Simulation summary

HSE06+SOC predicts that holes in Al2 C1 S1 (P-4m2, no. 115) has a Seebeck coefficient at 900 K and a carrier concentration of 1e+18 cm⁻³ of 755 uV/K, a Seebeck coefficient at 900 K and a carrier concentration of 1e+19 cm⁻³ of 563 uV/K, a Seebeck coefficient at 900 K and a carrier concentration of 1e+20 cm⁻³ of 376 uV/K and a Seebeck coefficient at 900 K and a carrier concentration of 1e+21 cm⁻³ of 226 uV/K. DFT (r2SCAN) gives Cu3 In3 O8 (P2_1/c, no. 14) a vib. free energy (50 K) of 62 meV/atom, a vib. free energy (100 K) of 61 meV/atom, a vib. free energy (200 K) of 51 meV/atom, a vib. free energy (298 K) of 34 meV/atom, a vib. free energy (600 K) of -55 meV/atom and a vib. free energy (1000 K) of -229 meV/atom. DFT (r2SCAN) predicts that ZrV2O7 (Pa-3) has a mean on-site interatomic force constant (IFC) for Zr of 305 N/m, a mean on-site interatomic force constant (IFC) for V of 795 N/m and a mean on-site interatomic force constant (IFC) for O of 243 N/m. r²SCAN+U predicts that NiSnSbO6 (C2/c) (remark: without LO-TO splitting) has an ω_max(Γ) of 693 cm⁻¹.